Simulation summary

orthorhombic TaNb2Pt3 (space group Pmma) by r²SCAN → absorption of a small sphere in water (400 to 700 nm) 13 μm²/μm³, absorption of a small sphere in water (700 to 1350 nm) 3.4 μm²/μm³
tetragonal YRhAu2 (space group I4/mmm) by r²SCAN → absorption of a small sphere in water (400 to 700 nm) 14 μm²/μm³, absorption of a small sphere in water (700 to 1350 nm) 4.8 μm²/μm³
orthorhombic CsTl2Bi (space group Pmmn) by r2SCAN+rVV10 → absorption of a small sphere in water (400 to 700 nm) 11 μm²/μm³, absorption of a small sphere in water (700 to 1350 nm) 3.1 μm²/μm³
Pd4SnSi3 (space group Pm) by r²SCAN → absorption of a small sphere in water (400 to 700 nm) 14 μm²/μm³, absorption of a small sphere in water (700 to 1350 nm) 6.7 μm²/μm³
orthorhombic Pd3In2Sb (space group Cmcm) by r²SCAN → absorption of a small sphere in water (400 to 700 nm) 19 μm²/μm³, absorption of a small sphere in water (700 to 1350 nm) 5.5 μm²/μm³
orthorhombic Ca7Tl2PbN2 (space group Cmmm) by r²SCAN → absorption of a small sphere in water (400 to 700 nm) 18 μm²/μm³, absorption of a small sphere in water (700 to 1350 nm) 8.9 μm²/μm³
hexagonal SnTaTe2 (space group P63/mmc) by r2SCAN+rVV10 → absorption of a small sphere in water (400 to 700 nm) 14 μm²/μm³, absorption of a small sphere in water (700 to 1350 nm) 6.9 μm²/μm³
AgAu2Al2 (space group P-1) by r²SCAN → absorption of a small sphere in water (400 to 700 nm) 13 μm²/μm³, absorption of a small sphere in water (700 to 1350 nm) 4.1 μm²/μm³